First-principles data

Sr2Cu2IrO5 (C2/c)
functional: DFT (r2SCAN)
remark: the magnetic order is undecided
largest atomic moment: 0.42 μB
magnetisation: 0.08 T
size of the spin polarisation at Fermi level: 100 %
lead of parallel spins over the best other order: 0.0 meV per magnetic atom

Mn3CoNi4 (C2/m)
functional: DFT (r2SCAN)
largest atomic moment: 3.54 μB
magnetisation: 0.89 T
size of the spin polarisation at Fermi level: 59 %
lead of parallel spins over the best other order: -32 meV per magnetic atom

Nb3MnP4 (P63/mmc)
functional: r2SCAN+rVV10
largest atomic moment: 3.25 μB
magnetisation: 0.00 T
size of the spin polarisation at Fermi level: 0.00 %
lead of parallel spins over the best other order: -7 meV per magnetic atom

TiNb2O4 (P-1)
functional: r2SCAN+U
largest atomic moment: 0.70 μB
magnetisation: 0.09 T
lead of parallel spins over the best other order: 10 meV per magnetic atom

BaNi2HfO6 (Pmm2)
functional: r2SCAN+U
largest atomic moment: 0.98 μB
magnetisation: 0.00 T
lead of parallel spins over the best other order: -66 meV per magnetic atom

Mg2FeV4O2(PO4)4(OH)2 (P-1)
functional: r2SCAN+U
remark: the magnetic order is undecided
largest atomic moment: 3.50 μB
magnetisation: 0.39 T
lead of parallel spins over the best other order: 0.0 meV per magnetic atom

KCo(HCO2)3 (C2/c)
functional: r2SCAN+U
remark: the magnetic order is undecided
largest atomic moment: 2.65 μB
magnetisation: 0.21 T
lead of parallel spins over the best other order: 0.0 meV per magnetic atom

BaAg2MnO6 (P4/nmm)
functional: DFT (r2SCAN)
remark: the magnetic order is undecided
largest atomic moment: 1.27 μB
magnetisation: 0.11 T
size of the spin polarisation at Fermi level: 57 %
lead of parallel spins over the best other order: 1 meV per magnetic atom

TaVWCrAgAl (P4mm)
functional: DFT (r2SCAN)
largest atomic moment: 3.33 μB
magnetisation: 0.02 T
size of the spin polarisation at Fermi level: 5 %

Ru3P4 (C2/m)
functional: r2SCAN+rVV10
largest atomic moment: 0.24 μB
magnetisation: 0.00 T
size of the spin polarisation at Fermi level: 7 %

Ni2AlO4 (P4332)
functional: DFT (r2SCAN)
largest atomic moment: 1.52 μB
magnetisation: 0.53 T
lead of parallel spins over the best other order: 6 meV per magnetic atom

Co6Rh4Pd9Sn (P4/mmm)
functional: DFT (r2SCAN)
remark: the magnetic order is undecided
largest atomic moment: 2.18 μB
magnetisation: 0.00 T
size of the spin polarisation at Fermi level: 0.00 %
lead of parallel spins over the best other order: -3 meV per magnetic atom

Sr2MoOS3 (Pnma)
functional: DFT (r2SCAN)
largest atomic moment: 0.70 μB
magnetisation: 0.00 T
lead of parallel spins over the best other order: -19 meV per magnetic atom

La2AlCr2N5 (P-1)
functional: DFT (r2SCAN)
largest atomic moment: 2.31 μB
magnetisation: 0.00 T
size of the spin polarisation at Fermi level: 0.00 %

Sc4As3 (I4/mmm)
functional: r2SCAN+rVV10
remark: the magnetic order is undecided
largest atomic moment: 0.43 μB
magnetisation: 0.07 T
size of the spin polarisation at Fermi level: 5 %
lead of parallel spins over the best other order: 0.0 meV per magnetic atom

TiMo2Mn2Ru4Zn2Sb (I4/mmm)
functional: DFT (r2SCAN)
largest atomic moment: 2.94 μB
magnetisation: 0.00 T
size of the spin polarisation at Fermi level: 0.00 %
lead of parallel spins over the best other order: -6.3 meV per magnetic atom

tetragonal MnFeAs (P4/nmm)
functional: DFT (r2SCAN)
remark: the magnetic order is undecided
largest atomic moment: 3.85 μB
magnetisation: 0.74 T
size of the spin polarisation at Fermi level: 54 %
lead of parallel spins over the best other order: -117 meV per magnetic atom
expt.: ordered moment 3.6 μB (for Mn, neutron diffraction)

ScCr2Co (Pmma)
functional: DFT (r2SCAN)
largest atomic moment: 2.85 μB
magnetisation: 0.05 T
size of the spin polarisation at Fermi level: 35 %

Mn2B (Cmcm)
functional: DFT (r2SCAN)
largest atomic moment: 3.09 μB
magnetisation: 0.00 T
size of the spin polarisation at Fermi level: 0.00 %
lead of parallel spins over the best other order: -193 meV per magnetic atom

NaYCoWO6 (P21)
functional: r2SCAN+U
largest atomic moment: 2.61 μB
magnetisation: 0.00 T
lead of parallel spins over the best other order: -3 meV per magnetic atom

Cu2TiTe2 (P-3m1)
functional: HSE06+D3
largest atomic moment: 1.60 μB
magnetisation: 0.00 T
lead of parallel spins over the best other order: -8 meV per magnetic atom

Fe5Pd (P4/nmm)
functional: DFT (r2SCAN)
remark: the magnetic order is undecided
largest atomic moment: 3.16 μB
magnetisation: 0.00 T
size of the spin polarisation at Fermi level: 0.00 %
lead of parallel spins over the best other order: -2 meV per magnetic atom

Sr3Mo2Al3 (Cmcm)
functional: DFT (r2SCAN)
remark: the magnetic order is undecided
largest atomic moment: 0.07 μB
magnetisation: 0.01 T
size of the spin polarisation at Fermi level: 10 %

Y3NiHfN5 (R3m)
functional: DFT (r2SCAN)
remark: the magnetic order is undecided
largest atomic moment: 1.22 μB
magnetisation: 0.16 T
lead of parallel spins over the best other order: 0.0 meV per magnetic atom

FeCo4Ga (C2/m)
functional: DFT (r2SCAN)
largest atomic moment: 3.01 μB
magnetisation: 1.67 T
size of the spin polarisation at Fermi level: 57 %
lead of parallel spins over the best other order: 52 meV per magnetic atom

HoTi3Sn (P-3)
functional: DFT (r2SCAN)
remark: 4f moments left out; the magnetic order is undecided
largest atomic moment: 0.08 μB
magnetisation: 0.05 T
size of the spin polarisation at Fermi level: 51 %
lead of parallel spins over the best other order: 1 meV per magnetic atom

Ti4VNi2Cu (P4/mmm)
functional: DFT (r2SCAN)
largest atomic moment: 1.50 μB
magnetisation: 0.00 T
size of the spin polarisation at Fermi level: 25 %
lead of parallel spins over the best other order: 11 meV per magnetic atom

FeSc2TaS6 (P-31m)
functional: r2SCAN+rVV10
largest atomic moment: 3.32 μB
magnetisation: 0.00 T

K4FeTe3 (C2/m)
functional: DFT (r2SCAN)
largest atomic moment: 3.46 μB
magnetisation: 0.00 T
lead of parallel spins over the best other order: -2 meV per magnetic atom

Sc5MgSi (P4/mmm)
functional: DFT (r2SCAN)
remark: the magnetic order is undecided
largest atomic moment: 0.57 μB
magnetisation: 0.03 T
size of the spin polarisation at Fermi level: 13 %
lead of parallel spins over the best other order: -33 meV per magnetic atom

CsV2CTe2 (P4/mmm)
functional: DFT (r2SCAN)
remark: the magnetic order is undecided
largest atomic moment: 1.44 μB
magnetisation: 0.00 T
size of the spin polarisation at Fermi level: 0.00 %
lead of parallel spins over the best other order: -1 meV per magnetic atom

YMn4Al8 (I4/mmm)
functional: DFT (r2SCAN)
largest atomic moment: 2.74 μB
magnetisation: 0.00 T
size of the spin polarisation at Fermi level: 0.00 %
lead of parallel spins over the best other order: -20 meV per magnetic atom